Calculated properties

Within LDA (VWN), MnFePtNi (space group R3m, No. 160) (remark: not the ground state) is found to have a net moment of 1.59 μB/atom.